When a (110)-oriented surface of HfPtSi (space group Pnma) (6.7 Å slab) is calculated with DFT (r2SCAN), the calculated band gap is 0.00 eV.
When a (010)-oriented surface of GaAlAsP (space group Cm) (11.8 Å slab) is calculated with DFT (PBE), the calculated band gap is 1.09 eV.
We ran DFT (LDA) on Sr₆PbSnO₂ (space group P4/mmm) and found that its calculated band gap is 0.00 eV.
When CuPt-ordered Ga₀.₅Al₀.₅As is calculated with hybrid DFT (HSE06), the calculated band gap is 1.49 eV.